Calculations on the band of the Si-Si stretch of SiH bonded to two Cl and Si (mixed with the motion of the slab's own bonds; symmetric Si-Cl stretch of Cl bonded to Si; one mode per cell) at the reacting site after the step SiH2Cl2(g) → SiHCl2* + H* (at the two atoms of one dimer (bare Si and bare Si)) on bare Si(001)-2×1 (2.4 nm² cell) with PBEsol (remark: not checked against measurements; the product may have lower forms) yield an integrated IR absorption intensity per cell, polarised along the surface normal of 4.9 km/mol.
Calculations on N at a vacancy trap on the Al sublattice of Al2Pt (space group Fm-3m) (N next to 4 Al, one Pt atom moved from its own site to a site of Al, including the vacancy's formation, N taken from N2 gas, removed Al referred to the pure element) with RPBE on rescaled r2SCAN geometries (remark: not checked against measurements) yield an E_sol (no ZPE) of 2.79 eV and a heat of solution with the ZPE correction calculated in r2SCAN of 2.80 eV.
Calculations on HfCl4 adsorbed on a full inhibitor layer of ethanol (bound by EtOH + OH* → C2H5O* + H2O; 4.5 per nm²), less one molecule per cell, on hydroxylated m-ZrO2(-111) with 4.5 bridging OH/nm² (1.33 nm² cell) with rev-vdW-DF2//r2SCAN+rVV10 (remark: not checked against measurements; includes a rearrangement of the surface) yield an energy change on adsorption of the intact molecule (negative if bound) of -2.35 eV.
With transition-state theory on r2SCAN+rVV10, we obtain for the reaction Ru(tmm)(CO)3 → Ru(tmm)(CO)2* + CO (Ru(tmm)(CO)3 = tricarbonyl(trimethylenemethane)ruthenium) at a full inhibitor layer of (dimethylamino)trimethylsilane (bound by SiMe3(NMe2) + H* → SiC3H9* + C2H7N; 2.0 per nm²) on β-Si3N4(0001) with 6.0 OH/nm² and 6.0 NH/nm² (1.50 nm² cell, gas at 10 Pa) (remark: not checked against measurements; a higher saddle may lie on the way; an unconfirmed saddle; the slab has a lower form; with estimated vibrations) a k_B T² d ln k/dT for the reaction from the adsorbed state at 250 °C of 2.91 eV, a log10 of the prefactor of the reaction from the adsorbed state in s⁻¹ at 250 °C of 13.6, a log10(k/s⁻¹) from the adsorbed state at 250 °C of -14.5, a log10 of the back-reaction rate constant in s⁻¹ at 250 °C of 8.7 and a log10 of the reactive sticking probability at 250 °C of -28.8.